First-principles data

PBE0-D3(BJ)//ωB97X-D3(BJ) predicts that the entrance-channel complex of the gas-phase NbCl₄F + HF → NbCl₃F₂ + HCl protolysis (singlet) (remark: not checked against measurements) has an enthalpy at 298 K relative to the separated reactants of -21.5 kJ/mol.

PBE0-D3(BJ)//ωB97X-D3(BJ) predicts that the Ga(C₂H₅)₃···O pre-reaction complex for gas-phase abstraction leading to Ga(C₂H₄)(C₂H₅)₂ + OH (triplet) (remark: not checked against measurements) has an enthalpy at 298 K relative to the separated reactants of -154.3 kJ/mol.

ωB97M-V//ωB97X-D3(BJ) predicts that the entrance-channel complex of the gas-phase W(NH₂)₃F₃ + NH₃ → W(NH₂)₄F₂ + HF protolysis (singlet) (remark: not checked against measurements) has an enthalpy at 298 K relative to the separated reactants of -28.0 kJ/mol.

PBE0-D3(BJ)//ωB97X-D3(BJ) gives the entrance-channel complex of the gas-phase AlCl₃ + CH₃CH₂OH → Al(CH₃CH₂O)Cl₂ + HCl protolysis (singlet) (remark: not checked against measurements) an enthalpy at 298 K relative to the separated reactants of -134.8 kJ/mol.

ωB97M-V//ωB97X-D3(BJ) predicts that the reactant complex of the gas-phase ligand exchange RhH2Cl + SiH4 → RhH3 + SiH3Cl (singlet) (remark: not checked against measurements) has an enthalpy at 298 K relative to the separated reactants of -126.8 kJ/mol.

ωB97M-V//ωB97X-D3(BJ) predicts that the product complex of the gas-phase protolysis Hf(N(CH3)2)4 + (CH3)2NNH2 → Hf(CH3N(CH3)NH)(N(CH3)2)3 + HN(CH3)2 (singlet) (remark: not checked against measurements) has an enthalpy at 298 K relative to the separated reactants of -94.7 kJ/mol.

r2SCAN-D4//ωB97X-D3(BJ) gives the product complex of the gas-phase protolysis Nb((CH3)3CN)(N(CH3)2)3 + CH3OH → Nb((CH3)3CN)(N(CH3)2)2(CH3O) + HN(CH3)2 (singlet) (remark: not checked against measurements) an enthalpy at 298 K relative to the separated reactants of -106.0 kJ/mol.

r2SCAN-D4//ωB97X-D3(BJ) predicts that the post-abstraction complex for WOF₄ + SiCl₃ → WOF₃ + SiCl₃F (gas phase) (doublet) (remark: not checked against measurements; strong spin-orbit coupling is left out) has an enthalpy at 298 K relative to the separated reactants of -95.7 kJ/mol.

ωB97M-V//ωB97X-D3(BJ) gives the product complex for the gas-phase ligand-exchange reaction GeH₂(CH₃)₂ + Al(CH₃)₃ → GeH(CH₃)₃ + AlH(CH₃)₂ (singlet) (remark: not checked against measurements) an enthalpy at 298 K relative to the separated reactants of -19.1 kJ/mol.

PW6B95-D3(BJ)//ωB97X-D3(BJ) predicts that the Si(OCH₃)₄···O pre-reaction complex for gas-phase abstraction leading to Si(OCH₂)(OCH₃)₃ + OH (triplet) (remark: not checked against measurements) has an enthalpy at 298 K relative to the separated reactants of -9.9 kJ/mol.

ωB97M-V//ωB97X-D3(BJ) gives the product complex for the gas-phase ligand-exchange reaction Hf(CH₃)₂F₂ + Al(CH₃)₃ → Hf(CH₃)₃F + Al(CH₃)₂F (singlet) (remark: not checked against measurements) an enthalpy at 298 K relative to the separated reactants of -77.8 kJ/mol.

PW6B95-D3(BJ)//ωB97X-D3(BJ) predicts that the reactant complex of the gas-phase silylation Ti(N(CH3)2)4 + SiH2Cl2 → Ti(N(CH3)2)3(SiHCl2) + HN(CH3)2 (singlet) (remark: not checked against measurements) has an enthalpy at 298 K relative to the separated reactants of -32.9 kJ/mol.

PBE0-D3(BJ)//ωB97X-D3(BJ) predicts that the reactant complex of the gas-phase abstraction Ir(acac)(CO)2 + O → Ir(CH3C(O)CHC(CH2)O)(CO)2 + OH (triplet; acac: acetylacetonate) (remark: not checked against measurements) has an enthalpy at 298 K relative to the separated reactants of -95.9 kJ/mol.

PW6B95-D3(BJ)//ωB97X-D3(BJ) gives the post-reaction complex of the gas-phase protolysis InF₃ + HBr → InBrF₂ + HF (singlet) (remark: not checked against measurements) an enthalpy at 298 K relative to the separated reactants of -137.0 kJ/mol.

r2SCAN-D4//ωB97X-D3(BJ) gives the reactant complex of the gas-phase protolysis RhCl3 + H2O2 → Rh(OOH)Cl2 + HCl (singlet) (remark: not checked against measurements; a ground state's spin is unsure) an enthalpy at 298 K relative to the separated reactants of -100.0 kJ/mol.

PBE0-D3(BJ)//ωB97X-D3(BJ) gives the Hf(CH₃O)₄···Br pre-reaction complex for gas-phase abstraction leading to Hf(CH₃O)₃(HCHO) + HBr (doublet) (remark: not checked against measurements) an enthalpy at 298 K relative to the separated reactants of -40.7 kJ/mol.